DFT results

compound	case	theory	remark	Gibbs free energy increase at 25 °C between the two points that define the ωB97M-V barrier [kJ/mol]
oxidative attack of aqueous HO₂⁻ on the Ge–Si bond of the Ge(SiH₃)(OH)F–SiH₃ cluster model of SiGe	microsolvated by 3 additional H2O, c(etchant) = 1 mol/L, oxidation in multiple steps	B3LYP-D4/C-PCM	this method missed its lab check; ωB97M-V's barriers for Ge and SiGe are far above those from measured etch rates	43.2
the aqueous oxidation of the Ge-Si bond of GeH(SiH3)(OH)-SiH3 (a cluster model of SiGe) by H2O2 with HCl	3 further explicit waters, etchant at 1 mol/L, its parts already together, multistep oxidation	B3LYP-D4/C-PCM	this method missed its lab check; ωB97M-V's barriers for Ge and SiGe are far above those from measured etch rates	86.9
breaking of the Si-O bond in a cluster model of SiO₂, Si(OH)F₂-OSiH₃, on reaction with H₃PO₄ in the aqueous phase	with 4 extra explicit water molecules and 1 M etchant, via an associative route	B3LYP-D4/C-PCM	this method missed its lab check	42.1
aqueous oxidation of the Si-Si bond of SiH(OSiH3)(SiH3)-SiH3 (a cluster model of silicon's native oxide) by H2SO5	stepwise oxidation mechanism, with 3 additional explicit waters, etchant as a preformed complex at 1 M	B3LYP-D4/C-PCM	this method missed its lab check	97.6
Br₂ oxidation of the Si-Si bond in SiH₃-SiH₃, a cluster model of silicon, in water	oxidation in a single elementary step, 1 molar etchant, 3 more waters included explicitly	B3LYP-D4/C-PCM	this method missed its lab check	70.5
F⁻-induced Si–N bond scission in SiF₃-N(SiH₃)₂ (a cluster representing silicon nitride) in water	with 2 extra explicit water molecules and 1 M etchant, via an associative route	B3LYP-D4/C-PCM	this method missed its lab check; ωB97M-V's Si-N barriers are far below those from measured etch rates	57.4
attack by H₂O₂, with retention of its O–O bond, that ruptures the In–O bond of an InF₂(H₂O)-OIn(OH)₂(H₂O) cluster representing In₂O₃ in aqueous medium	3 additional explicit H₂O, etchant at 1 mol L⁻¹, path starting with binding of the new group at the metal center	B3LYP-D4/C-PCM	this method missed its lab check; a structure keeps a stray imaginary mode; the metal has fewer neighbors than in many solids, so may react far more easily than its film; the metal may hold too few waters; ωB97M-V's barriers on metals are below measured ones; forms with a further bridge, which can be much lower, were left out	43.7
aqueous oxidation of the Si-Ge bond of SiH-Ge at a corner of a ten-atom cage cut from silicon and capped with H, as on a (111) face, with Si elsewhere (a cluster model of SiGe) by peracetic acid	oxidation in a single elementary step, 1 molar etchant, 3 more waters included explicitly	B3LYP-D4/C-PCM	this method missed its lab check; ωB97M-V's barriers for Ge and SiGe are far above those from measured etch rates	112.4
the aqueous cleavage of the Si-Si bond of SiH2F-SiH3 (a cluster model of silicon) by water (helped by NH3)	3 further explicit waters, etchant at 1 mol/L, associative path	B3LYP-D4/C-PCM	this method missed its lab check	41.3
oxidation of the Ge-Si bond in the SiGe cluster model GeH₂F-SiH₃ by aqueous peracetic acid	microsolvated by 3 additional H2O, c(etchant) = 1 mol/L, oxidation in multiple steps	B3LYP-D4/C-PCM	this method missed its lab check; ωB97M-V's barriers for Ge and SiGe are far above those from measured etch rates	77.5
aqueous-phase reaction of HF plus HCl with the low-k SiCOH model cluster Si(CH₃)₂(OH)–OSi(OH)₃ that breaks the Si–O bond	1 M pre-complexed etchant, +3 explicit H2O, associative route	B3LYP-D4/C-PCM	this method missed its lab check	61.4
aqueous reaction Si(NH₂)(OH)₂-NH₂ + F⁻ + NH₄⁺ (Si–N cleavage, silicon nitride cluster model)	1 M pre-complexed etchant, +3 explicit H2O, associative route	B3LYP-D4/C-PCM	this method missed its lab check; ωB97M-V's Si-N barriers are far below those from measured etch rates	48.5
the aqueous oxidation of the Si-Sb bond of SiH2(OH)-SbH2 (a cluster model of antimony-doped silicon) by peracetic acid with HF	3 further explicit waters, etchant at 1 mol/L, its parts already together, one-step oxidation	B3LYP-D4/C-PCM	this method missed its lab check	66.6
aqueous oxidation of the Si-H bond of Si-H at a corner of a ten-atom cage cut from silicon and capped with H, as on a (111) face (a cluster model of silicon) by ClO⁻	microsolvated by 3 additional H2O, c(etchant) = 1 mol/L, oxidation in multiple steps	B3LYP-D4/C-PCM	this method missed its lab check; only the oxidant's O transfer was searched, and its Cl transfer may be much faster	84.3
Si–O bond cleavage in SiF₃-OSiH₃ (a cluster model of SiO₂) by OH⁻ in aqueous solution	no additional explicit H2O molecules, 1 mol/L etchant, associative route	B3LYP-D4/C-PCM	this method missed its lab check; with so few waters the barrier may be far off	93.8
aqueous cleavage of the Ge-N bond of Ge(OH)3-NHGeH3 (a cluster model of germanium oxynitride) by water	associative reaction in pure water with 3 more waters included explicitly	B3LYP-D4/C-PCM	this method missed its lab check	47.8